α-SnSe (Pnma) / HSE06 / calculated band gap: 1.04 eV [measured: band gap = 0.9 eV (approximate)]
Sn2Se3S (Pmn2_1) / HSE06 / calculated band gap: 1.24 eV
SrLa2RhO6 (P2_1/c) / HSE06 / calculated band gap: 1.72 eV
Sc2RuSi2 (P4/mbm) / HSE06 / calculated band gap: 0.00 eV
Tl3Bi3NpS8 (R-3m) / HSE06 / calculated band gap: 1.21 eV
TiNiAuAl (F-43m) / r2SCAN / calculated band gap: 0.00 eV
K3Bi3NpSe8 (R-3m) / HSE06 / calculated band gap: 2.06 eV
Fr4ZnP2 (R-3m) / HSE06 / calculated band gap: 1.02 eV
Sr11Ru4O24 (I4_1/a) / r2SCAN / calculated band gap: 0.17 eV
Rb2Cd2Si2O7 (P-31m) / HSE06 / calculated band gap: 4.25 eV
Cd2SbBr (I-42d) / HSE06 / calculated band gap: 1.22 eV
HoYCr2O8 (F222) / HSE06 (remark: 4f levels left out) / calculated band gap: 1.97 eV